Computed values

crystal, symmetry, functional, shear modulus [GPa], Young's modulus E [GPa]
Y4InN5, I4/m, r²SCAN, 110, 271